Computed values

| compound | system | theory | remark | electron affinity [eV] |
|---|---|---|---|---|
| WSe2 | sheet | PBE | - | 3.6 |
| molybdenum(IV) sulfide (MoS₂) | atomically thin sheet, biaxially strained in plane by +2% | HSE06 | - | 4.4 |
| aluminum trichloride (AlCl₃) | atomically thin sheet, biaxially strained in plane by -1% | PBE | - | 2.4 |
| lead(II) selenide (PbSe) | atomically thin sheet | HSEsol | doubtful | 2.6 |
| InI3 | sheet | BLYP | - | 4.5 |
| molybdenum(IV) telluride (MoTe₂) | atomically thin sheet, biaxially strained in plane by +4% | LAK | - | 4.3 |
| molybdenum(IV) oxide (MoO₂) | atomically thin sheet | optB88-vdW | - | 6.1 |
| lead monoxide (PbO) | atomically thin sheet, uniaxial strain εxx = +0.5%, x ∥ shortest lattice vector | r2SCAN | - | 1.8 |